Simulation summary

- HfZrO₄ (Pc, no. 7), La_Zr-Ta_Hf, alloy with ordered site occupancies, energetically preferred defect structure taken separately for each charge: DD-r2SCAN (remark: the supercell may bias an open shell's anisotropy; not checked against measurements) biaxial strain coefficient of the formation energy ((001) plane, tensile strain positive) in charge state -1, Fermi energy at the valence-band maximum -229 meV/%, strain sensitivity of the charged-state formation energy at the VBM, q = -1, uniaxial tensile stress along [100], signed per unit tensile strain -28 meV/%
- rutile GeO₂, Al_Ge-Ga_Ge, most stable geometry for each charge state: DD-r2SCAN (remark: the supercell may bias an open shell's anisotropy; not checked against measurements) biaxial strain coefficient of the formation energy, (001) plane, tensile strain positive, charge state q = 0 -85 meV/%, ∂E_form/∂ε for [100] uniaxial loading with free lateral relaxation, tensile strain positive, charge 0 -22 meV/%
- cubic CaF₂, O_F-O_F, most stable geometry for each charge state: hybrid DFT (HSE06) (remark: the supercell may bias an open shell's anisotropy; not checked against measurements) lowest (most negative or least positive) strain derivative of the formation energy among defect orientations, (001) biaxial tension, charge state +1, Fermi level at the valence band maximum -107 meV/%, largest (most positive) strain derivative of the formation energy among defect orientations, (001) biaxial tension, charge state +1, Fermi level at the valence band maximum -37 meV/%, minimum ∂E_form/∂ε over orientations, uniaxial tension along [110] with lateral relaxation, charge state +1, Fermi level at Ev -49 meV/%, max. dE_f/dε over orientations (uniaxial stress ∥ [110], tensile ε > 0, q = +1, EF = E_VBM) -6 meV/%
- monoclinic HfO₂ (P2₁/c, no. 14), F_O-Sc_Hf, most stable geometry for each charge state: HSEsol (remark: the supercell may bias an open shell's anisotropy; not checked against measurements) biaxial strain coefficient of the formation energy ((001) plane, tensile strain positive) in charge state +1, Fermi energy at the valence-band maximum -6 meV/%, strain sensitivity of the charged-state formation energy at the VBM, q = +1, uniaxial tensile stress along [100], signed per unit tensile strain 12 meV/%
- rock-salt MgO, Li_Mg-Na_Mg, most stable geometry for each charge state: HSEsol (remark: the supercell may bias an open shell's anisotropy; not checked against measurements) lower bound over defect orientations of the formation energy change per unit tensile biaxial strain in the (001) plane, defect charge 0 -97 meV/%, biaxial strain coefficient of the defect formation energy ((001) plane, tensile positive), highest value over all orientations, charge state 0 -82 meV/%, strain derivative of the defect formation energy for uniaxial stress along [110] (tensile strain positive), charge state 0, minimum over defect orientations -90 meV/%, strain derivative of the defect formation energy for uniaxial stress along [110] (tensile strain positive), charge state 0, maximum over defect orientations 0 meV/%
- α-Al₂O₃ (R3̄c, no. 167), Hf_Al-La_Al, most stable geometry for each charge state: DD-r2SCAN (remark: the supercell may bias an open shell's anisotropy; not checked against measurements) biaxial strain coefficient of the formation energy ((001) plane, tensile strain positive) in charge state -1, Fermi energy at the valence-band maximum -1094 meV/%, minimum ∂E_form/∂ε over orientations, uniaxial tension along [100] with lateral relaxation, charge state -1, Fermi level at Ev -431 meV/%, max. dE_f/dε over orientations (uniaxial stress ∥ [100], tensile ε > 0, q = -1, EF = E_VBM) -363 meV/%
- α-quartz SiO₂, Hf_Si-Cuᵢ, most stable geometry for each charge state: DFT (r2SCAN) (remark: the supercell may bias an open shell's anisotropy; not checked against measurements) biaxial strain coefficient of the formation energy ((001) plane, tensile strain positive) in charge state +2, Fermi energy at the valence-band maximum -97 meV/%, minimum ∂E_form/∂ε over orientations, uniaxial tension along [100] with lateral relaxation, charge state +2, Fermi level at Ev -128 meV/%, max. dE_f/dε over orientations (uniaxial stress ∥ [100], tensile ε > 0, q = +2, EF = E_VBM) 30 meV/%
- bixbyite In₂O₃ (Ia3̄, no. 206), Ga_In-V_In, most stable geometry for each charge state: DD-r2SCAN (remark: the supercell may bias an open shell's anisotropy; not checked against measurements) lower bound over defect orientations of the formation energy change per unit tensile biaxial strain in the (001) plane, defect charge 0 51 meV/%, biaxial strain coefficient of the defect formation energy ((001) plane, tensile positive), highest value over all orientations, charge state 0 77 meV/%, strain derivative of the defect formation energy for uniaxial stress along [110] (tensile strain positive), charge state 0, minimum over defect orientations -26 meV/%, strain derivative of the defect formation energy for uniaxial stress along [110] (tensile strain positive), charge state 0, maximum over defect orientations 77 meV/%
- Si2N2O (Cmc21), B on Si's site next to C on N's site, in its lowest form at each charge: hybrid DFT (HSE06) (remark: the supercell may bias an open shell's anisotropy; not checked against measurements) biaxial strain coefficient of the formation energy ((001) plane, tensile strain positive) in charge state -1, Fermi energy at the valence-band maximum 53 meV/%, strain sensitivity of the charged-state formation energy at the VBM, q = -1, uniaxial tensile stress along [100], signed per unit tensile strain 19 meV/%
- zinc-blende GaP (F-43m), Mg on Ga's site next to a vacancy of Ga, in its lowest form at each charge: hybrid DFT (HSE06) (remark: the pair may not be bound; not checked against measurements) lowest (most negative or least positive) strain derivative of the formation energy among defect orientations, (001) biaxial tension, charge state -4, Fermi level at the valence band maximum 17 meV/%, largest (most positive) strain derivative of the formation energy among defect orientations, (001) biaxial tension, charge state -4, Fermi level at the valence band maximum 38 meV/%, minimum ∂E_form/∂ε over orientations, uniaxial tension along [110] with lateral relaxation, charge state -4, Fermi level at Ev 7 meV/%, max. dE_f/dε over orientations (uniaxial stress ∥ [110], tensile ε > 0, q = -4, EF = E_VBM) 23 meV/%
- cubic Y₂O₃, Si_Y-Zr_Y, most stable geometry for each charge state: DD-r2SCAN (remark: the supercell may bias an open shell's anisotropy; not checked against measurements) lowest (most negative or least positive) strain derivative of the formation energy among defect orientations, (001) biaxial tension, charge state -1, Fermi level at the valence band maximum -70 meV/%, largest (most positive) strain derivative of the formation energy among defect orientations, (001) biaxial tension, charge state -1, Fermi level at the valence band maximum 90 meV/%, minimum ∂E_form/∂ε over orientations, uniaxial tension along [110] with lateral relaxation, charge state -1, Fermi level at Ev -45 meV/%, max. dE_f/dε over orientations (uniaxial stress ∥ [110], tensile ε > 0, q = -1, EF = E_VBM) 104 meV/%
- monoclinic Ga₂O₃, Be_Ga-Hf_Ga, most stable geometry for each charge state: DD-r2SCAN (remark: the supercell may bias an open shell's anisotropy; not checked against measurements) biaxial strain coefficient of the formation energy ((001) plane, tensile strain positive) in charge state +1, Fermi energy at the valence-band maximum 3 meV/%, strain sensitivity of the charged-state formation energy at the VBM, q = +1, uniaxial tensile stress along [100], signed per unit tensile strain 2 meV/%
- monoclinic ZrO2 (P21/c), Cl on O's site next to Ta on Zr's site, in its lowest form at each charge: DD-r2SCAN (remark: the supercell may bias an open shell's anisotropy; not checked against measurements) biaxial strain coefficient of the formation energy, (001) plane, tensile strain positive, charge state q = 0 -212 meV/%, ∂E_form/∂ε for [100] uniaxial loading with free lateral relaxation, tensile strain positive, charge 0 -10 meV/%
- hafnon (HfSiO₄), Ti_Hf-V_Si, most stable geometry for each charge state: hybrid DFT (HSE06) (remark: the supercell may bias an open shell's anisotropy; not checked against measurements) biaxial strain coefficient of the formation energy ((001) plane, tensile strain positive) in charge state -1, Fermi energy at the valence-band maximum -3 meV/%, minimum ∂E_form/∂ε over orientations, uniaxial tension along [100] with lateral relaxation, charge state -1, Fermi level at Ev -30 meV/%, max. dE_f/dε over orientations (uniaxial stress ∥ [100], tensile ε > 0, q = -1, EF = E_VBM) 27 meV/%
- hexagonal La₂O₃ (P3̄m1, no. 164), Al_La-N_O, most stable geometry for each charge state: DFT (r2SCAN) (remark: the supercell may bias an open shell's anisotropy; not checked against measurements) biaxial strain coefficient of the formation energy ((001) plane, tensile strain positive) in charge state +2, Fermi energy at the valence-band maximum 175 meV/%, minimum ∂E_form/∂ε over orientations, uniaxial tension along [100] with lateral relaxation, charge state +2, Fermi level at Ev -41 meV/%, max. dE_f/dε over orientations (uniaxial stress ∥ [100], tensile ε > 0, q = +2, EF = E_VBM) 89 meV/%
- tetragonal rutile SnO₂, Sb_Sn-V_Sn, most stable geometry for each charge state: DFT (r2SCAN) (remark: the supercell may bias an open shell's anisotropy; not checked against measurements) biaxial strain coefficient of the formation energy ((001) plane, tensile strain positive) in charge state -2, Fermi energy at the valence-band maximum -107 meV/%, minimum ∂E_form/∂ε over orientations, uniaxial tension along [100] with lateral relaxation, charge state -2, Fermi level at Ev -32 meV/%, max. dE_f/dε over orientations (uniaxial stress ∥ [100], tensile ε > 0, q = -2, EF = E_VBM) -11 meV/%
- Cu2O (Pn-3m), Cl on O's site next to a vacancy of O, in its lowest form at each charge: DD-r2SCAN (remark: the supercell may bias an open shell's anisotropy; not checked against measurements) lower bound over defect orientations of the formation energy change per unit tensile biaxial strain in the (001) plane, defect charge 0 7 meV/%, biaxial strain coefficient of the defect formation energy ((001) plane, tensile positive), highest value over all orientations, charge state 0 53 meV/%, strain derivative of the defect formation energy for uniaxial stress along [110] (tensile strain positive), charge state 0, minimum over defect orientations -40 meV/%, strain derivative of the defect formation energy for uniaxial stress along [110] (tensile strain positive), charge state 0, maximum over defect orientations 56 meV/%